compound & symmetry & case & functional & result \\
\hline
scheelite-type scandium orthovanadate & I41/a & substitutional Pb on the vanadium site (Pb_V), 25% Pb-doped & r²SCAN & cell spin magnetic moment 1 μB; maximum atom-resolved spin moment 0.221 μB \\
SrYSb & I4/mmm & - & GGA-PBEsol & formation enthalpy -0.9 eV per atom \\
CuAl2Se3I & Cm & (010) surface, 5.8 Å film & GGA-PBEsol & ionisation energy 4.9 eV \\
CdHgTe2 & P3121 & neutral Cu interstitial (Cu_i), pure-element reservoirs, 36-atom supercell & GGA-PBEsol & E_form 0.9 eV \\
CdZn4S2Te3 & R3m & - & HSE06 & cell volume per atom 26 Å^3/atom \\
CoSi4 & P3121 & substitutional Sn on the Si site (Sn_Si) (site 2 of 3), 1 out of 24 & r²SCAN & lattice parameter a 5.746 Å; c 7.298 Å; average of the 7 shortest interatomic distances from the doping site 2.691 Å; ΔV/V (per-atom volumes) 2.460 % \\
CuCrO2 (copper(I) chromite) & Cmcm & substitutional Pb on the Cu site (Pb_Cu), 1 out of 8 & GGA-PBEsol & lattice parameter a 2.944 Å; b 4.891 Å; c 11.87 Å; average of the 2 shortest interatomic distances from the doping site 2.235 Å; ΔV/V (per-atom volumes) 2.079 % \\
CoPt3Ni3 & Imm2 & - & GGA-PBEsol & net magnetic moment μ 0.7 μ_B/atom \\